DFT results

- NiPtTe10 (C2/m), +1% biaxial strain parallel to (001): GGA-PBEsol density of states N(E) averaged over approximately E_F ± 0.4 eV 0.444 states/eV per atom, total energy per atom referenced to zero strain 1.480 meV atom⁻¹, average in-plane stress (σ_xx + σ_yy)/2 (tensile > 0) 0.811 GPa
- Hf3Ta2Co2 (C2/m): BEEF-vdW density of states N(E) averaged over approximately E_F ± 0.2 eV 0.809 states/eV per atom
- Sr2Ni4CuSb3 (P-4m2): PBEsol+DMFT highest long-lived on-site d-electron moment in the paramagnetic (PM) phase 0.126 μB, max. instantaneous d moment 0.964 μB, effective mass enhancement 1.372
- NbTa5Mo6 (Immm), external pressure of 9 GPa: r2SCAN meta-GGA mean atomic volume 16 Å^3/atom